Q: What does LDA (VWN) give for RuCo5Cu2 (space group Immm, orthorhombic) (sheared by +3% between the [001] and [100] axes)?
A: The calculated VBM–CBM gap is 0.0 eV.